Simulation summary

## reaction H2* → 2 H* on Al-terminated Al3Ta(110) precovered with 8.6 Cl per nm², A = 1.4 nm²
RPBE//rev-vdW-DF2 results
remark: the layer has a lower arrangement that the search missed; the surface itself rearranges; may include a further rebuilding of the surface; the saddle is mainly another motion than the bond's breaking
transition-state energy relative to the gas-phase reactant: 0.98 eV

## CH3OH* → CH2OH* + H* on Rh(111) at an hfac precoverage of 1.3 nm⁻², 1.57 nm² cell, hfac: hexafluoroacetylacetonate
optB88-vdW//rev-vdW-DF2 results
remark: the same calculation in rev-vdW-DF2 missed its lab check on clean surfaces' barriers; any barrier to entering the layer is left out
transition-state energy relative to the gas-phase reactant: -0.35 eV

## reaction Ir(CH2CHCHCH2)(Cp)* → Ir(CH2CHCHCH2)* + (Cp)* on Ir(111) precovered with 1.9 (Cp) per nm², A = 1.61 nm²
r²SCAN+rVV10//rev-vdW-DF2 results
remark: the same calculation in rev-vdW-DF2 missed its lab check on clean surfaces' barriers; the layer has a lower arrangement that the search missed; any barrier to entering the layer is left out; DFT didn't follow the whole path
transition-state energy relative to the gas-phase reactant: -0.03 eV

## reaction SiH3N(CH3)2* → N(CH3)2* + SiH3* on Si-terminated MnP-type RhSi(011) (axes b < a < c) precovered with 10.1 F per nm², A = 1.58 nm²
r²SCAN+rVV10//rev-vdW-DF2 results
remark: the same calculation in rev-vdW-DF2 missed its lab check on clean surfaces' barriers; the layer has a lower arrangement that the search missed; the barrier may be far too high, as the path may not begin at the reactant's lowest pose; the surface itself rearranges; counts from the reactant's rearranged layer; the top may be too high, as its layer is in a higher form than the reactant's; may include a further rebuilding of the surface; any barrier to entering the layer is left out; only an estimate, as no saddle converged; further bonds break past the saddle
transition-state energy relative to the gas-phase reactant: -0.80 eV

## elementary step SiH4* → SiH3* + H* on the Si termination of tetragonal MoSi2(112) at 4.8 nm⁻² Cl precoverage, A = 1.24 nm²
optB88-vdW//rev-vdW-DF2 results
remark: the same calculation in rev-vdW-DF2 missed its lab check on clean surfaces' barriers; the saddle has no imaginary mode on a rigid slab; any barrier to entering the layer is left out
transition-state energy relative to the gas-phase reactant: 0.11 eV

## elementary step SiH2Cl2* → SiHCl2* + H* on the Si termination of tetragonal WSi2(112) at 14.5 nm⁻² O precoverage, A = 1.24 nm²
r²SCAN+rVV10//rev-vdW-DF2 results
remark: the same calculation in rev-vdW-DF2 missed its lab check on clean surfaces' barriers; the layer has a lower arrangement that the search missed; the barrier may be too high, as the path starts above the reactants' lowest state; the surface itself rearranges; the layer rearranges into a higher form than its reference, and a lower one may exist; may include a further rebuilding of the surface
transition-state energy relative to the gas-phase reactant: 2.31 eV
difference in gas-referenced transition-state energy between the covered and clean surfaces (covered − clean): 2.40 eV

## (CH3)2NNH2* → CH3N(CH2)NH2* + H* on Mo(110) precovered with 2.7 CH2CHCH2/nm², A = 1.12 nm²
RPBE//rev-vdW-DF2 results
remark: any barrier to entering the layer is left out
transition-state energy relative to the gas-phase reactant: 0.94 eV

## dissociation of adsorbed SiH3Cl into adsorbed SiH3 and Cl on the Br-covered, Si-terminated TaSi2(10-12) surface (7.9 Br nm⁻²), A = 1.53 nm²
RPBE//rev-vdW-DF2 results
remark: the layer has a lower arrangement that the search missed; the surface itself rearranges; the layer rearranges into a higher form than its reference, and a lower one may exist; may include a further rebuilding of the surface
transition-state energy relative to the gas-phase reactant: 2.92 eV

## CH3CH(CH3)OH* dissociating to CH3C(CH3)OH* + H* on Ru(0001) at 1.9 chd/nm², 1.59 nm² cell, chd: 1,3-cyclohexadiene
rev-vdW-DF2 results
remark: this method missed its lab check on clean surfaces' barriers; any barrier to entering the layer is left out
transition-state energy relative to the gas-phase reactant: 0.10 eV

## the reaction Si2H6* → SiH3SiH2* + H* on Si-terminated Mo3Si(110) precovered with 3.0 CO per nm², 1.35 nm² cell
rev-vdW-DF2 results
remark: this method missed its lab check on clean surfaces' barriers; the saddle has no imaginary mode on a rigid slab
transition-state energy relative to the gas-phase reactant: -1.65 eV
difference in gas-referenced transition-state energy between the covered and clean surfaces (covered − clean): -0.27 eV

## reaction Cu(hfac)2* → Cu(CF3C(O)CC(CF3)O)(hfac)* + H* on Al-terminated θ-CuAl2(001) precovered with 2.7 C2H5 per nm², 1.83 nm² cell, hfac: hexafluoroacetylacetonate
optB88-vdW//rev-vdW-DF2 results
remark: the same calculation in rev-vdW-DF2 missed its lab check on clean surfaces' barriers; the surface itself rearranges; a lower path, on which other bonds change too, may exist; further bonds break past the saddle
transition-state energy relative to the gas-phase reactant: -3.50 eV

## the reaction Si3H8* → SiH3SiH2* + SiH3* on Co/Si-terminated CoSi(100) precovered with 3.4 CH2CHCH2 per nm², 1.17 nm² cell
RPBE//rev-vdW-DF2 results
remark: the barrier may be far too high, as the path may not begin at the reactant's lowest pose; the layer rearranges into a higher form than its reference, and a lower one may exist; a lower path, on which other bonds change too, may exist
transition-state energy relative to the gas-phase reactant: 2.73 eV
difference in gas-referenced transition-state energy between the covered and clean surfaces (covered − clean): 4.39 eV

## SiHCl3* → SiCl3* + H* on Ni/Si-terminated NiSi(111) with 1.9 (EtCp) per nm² already adsorbed, A = 1.54 nm²
rev-vdW-DF2 results
remark: this method missed its lab check on clean surfaces' barriers; any barrier to entering the layer is left out; the saddle is mainly another motion than the bond's breaking
transition-state energy relative to the gas-phase reactant: -0.22 eV

## the reaction AlH3(N(CH3)3)* → AlH3* + N(CH3)3* on Al-terminated Al3Ti(110) precovered with 15.0 F per nm², 1.4 nm² cell
rev-vdW-DF2 results
remark: this method missed its lab check on clean surfaces' barriers; the surface itself rearranges; counts from the reactant's rearranged layer; may include a further rebuilding of the surface
transition-state energy relative to the gas-phase reactant: 0.60 eV

## the reaction Sc(acac)3* → Sc(acac)2* + acac* on Al/Sc-terminated Al3Sc(111) precovered with 6.9 H per nm², 2.03 nm² cell, acac: acetylacetonate
RPBE//rev-vdW-DF2 results
remark: the search may have missed a lower arrangement of the layer; DFT didn't follow the whole path
transition-state energy relative to the gas-phase reactant: 2.22 eV
difference in gas-referenced transition-state energy between the covered and clean surfaces (covered − clean): 1.27 eV

## the reaction Ti(N(CH3)2)3(Cp)* → Ti(CH3NCH2)(N(CH3)2)2(Cp)* + H* on Si-terminated C54-TiSi2(111) precovered with 4.4 I per nm², 1.82 nm² cell
RPBE//rev-vdW-DF2 results
transition-state energy relative to the gas-phase reactant: 2.01 eV